## YCd2Ge2 in P-3m1, No. 164
PET-MAD-S 1.6 (machine-learned potential) results
formation enthalpy: -0.37 eV per atom

## HfTi3Si2Ge2 in Pm, No. 6, pressurized to 3 GPa
DFT-PBEsol results
unit-cell parameter a: 5.065 Å
unit-cell edge length b: 3.675 Å
lattice parameter c: 6.594 Å
density: 7.082 g/cm3
mean distance to the closest neighbouring atom: 2.518 Å
smallest first-neighbour distance of silicon: 2.460 Å

## PbSi2S in Cm, No. 8, pressurized to 1.5 GPa
DFT-PBE results
near-Fermi-level density of states (DOS, window half-width ≈ 0.4 eV): 0.295 states/eV per atom

## PtCoSi4 in R-3m, No. 166
DFT-PBEsol results
calculated bandgap: 0.00 eV